Computed values

We ran r2SCAN+rVV10 on a C atom (bonded to 3 H and P; one of 3 alike) of intact adsorbed PMe3 on clean Cu(111) (at a coverage of 1.14/nm²) and found that its bond distance R(C–H) is 1.09 Å, its bond distance R(C–P) is 1.83 Å and its vertical offset Δz from the highest non-H atom of the pre-adsorption surface is 3.2 Å. We ran ωB97M-V//ωB97X-D3(BJ) on the gas-phase reaction MoO2Br2 + SiH(OSiH3)3 → MoH(O)(OSi(OSiH3)3)Br2 (second reactant: a molecular model of a hydride; surface modeled: silica) (remark: not checked against measurements) and found that its Δ_rH(298 K) is -97.2 kJ/mol, its Gibbs free energy of reaction at 100 °C and 1 bar is -24.6 kJ/mol, its Gibbs free energy of reaction at 200 °C and 1 bar is -4.7 kJ/mol, its Gibbs free energy of reaction at 300 °C and 1 bar is 15.0 kJ/mol and its Gibbs free energy of reaction at 400 °C and 1 bar is 34.6 kJ/mol. We ran transition-state theory on optB88-vdW//r2SCAN+rVV10 (no better than guessing on published processes) on the initial uptake of tricarbonyl(1,3-cyclohexadiene)ruthenium after the inhibitor butanal (100 Pa; a full layer wherever it stays) on clean TiN(100) versus amorphous SiO₂ with a surface OH density of 4.1 per nm² (partial pressure of the precursor: 10 Pa) (remark: r2SCAN+rVV10 missed its lab check on sticking probabilities; first steps on ideal surfaces, not a film's selectivity; one patch of a glass that a learned potential made; the limits are for a further step that takes 1 s or no time; the slab has a lower form; this approach missed its lab check on selectivity; uptake on SiO2 may be too low; uptake on TiN(100) may be too low) and found that its lower limit of log10 of the uptake rate on TiN(100) over that on SiO₂ at 150 °C is -53.9, its lower limit of log10 of the uptake rate on TiN(100) over that on SiO₂ at 250 °C is -43.8, its lower limit of log10 of the uptake rate on TiN(100) over that on SiO₂ at 350 °C is -36.9, its upper limit of the base-10 logarithm of the uptake rate on TiN(100) relative to SiO₂ at 150 °C is -45.4, its upper limit of the base-10 logarithm of the uptake rate on TiN(100) relative to SiO₂ at 250 °C is -35.3 and its upper limit of the base-10 logarithm of the uptake rate on TiN(100) relative to SiO₂ at 350 °C is -30.1. When 2H-MoS₂ (P63/mmc) substitutionally doped with phosphorus to 7.7×10²⁰ cm⁻³ (2.08% of the sulfur sites) (bulk layered solid, periodic dopant array in the neutral charge state, lattice constrained to that of the undoped solid (r2SCAN+rVV10)) is calculated with r2SCAN+rVV10 (remark: not checked against measurements), the mean stress-free linear lattice strain is -0.169 %, the relative change in lattice parameter c on relaxing the cell is -0.870 %, the relative change in lattice parameter perpendicular to c at zero stress is 0.182 %, the dopant lattice expansion coefficient β = (Δa/a)/N is -2.19 Å³ and the computed ΔE_g from dopant-induced strain only is -0.050 eV.